Computed values

Within PBE, beta-GaAlO3(100) surface (17.3 Å slab) (remark: doubtful: it includes the strain energy of another functional's geometry) is found to have a surface formation energy of 0.53 J m⁻². rhombohedral InAlPAs(11-20) surface [R3m, #160] (8.2 Å slab) was studied in PBEsol+D3 (remark: doubtful: it includes the strain energy of another functional's geometry), where its surface formation energy equals 0.81 J m⁻². Within Buckingham (force field), orthorhombic TiO2(001) surface [Pnma, #62] (18.1 Å slab) is found to have a surface formation energy of 0.73 J m⁻². As measured, TiO2 (rutile, P42/mnm) has a mean surface energy of 2.2 J/m² (surface enthalpy). The (001) surface of PdSn [Pnma] (12.6 Å film) was studied in LDA (remark: doubtful: it includes the strain energy of another functional's geometry), where its surface formation energy equals 1.26 J m⁻². Within RPBE, tetragonal HfSiTe(100) surface [P4/nmm, #129] (5.5 Å slab) (remark: doubtful: it includes the strain energy of another functional's geometry) is found to have a surface formation energy of 1.31 J m⁻². Within PBE, monoclinic ordered W0.5Mo0.5Si2(010) surface [P21/m, #11] (9.1 Å slab) is found to have a surface formation energy of 2.21 J m⁻². tetragonal ordered Sn0.5Si0.5O2(100) surface [P-421m, #113] (6.8 Å slab) was studied in rigid-ion Morse (force field), where its surface formation energy equals 1.56 J m⁻². Within SevenNet-l3i5 (machine-learned potential), hexagonal CaCuP(11-20) surface [P63/mmc, #194] (8.1 Å slab) is found to have a surface formation energy of 0.97 J m⁻². chalcopyrite CuInS2(110) surface [I-42d, #122] (5.9 Å slab) was studied in PBE+D4 (remark: doubtful: it includes the strain energy of another functional's geometry), where its surface formation energy equals 0.64 J m⁻². The (11-20) surface of NaBeAs [P63/mmc] (7.6 Å film) was studied in PBE, where its surface formation energy equals 0.98 J m⁻². Within PBE+D3(BJ), orthorhombic AuCuSn2(010) surface [Imm2, #44] (5.2 Å slab) (remark: doubtful: it includes the strain energy of another functional's geometry) is found to have a surface formation energy of 1.30 J m⁻². monoclinic ordered Ge0.5Si0.5O2(010) surface [P21/c, #14] (8.7 Å slab) was studied in revPBE+D3 (remark: doubtful: it includes the strain energy of another functional's geometry), where its surface formation energy equals 1.31 J m⁻².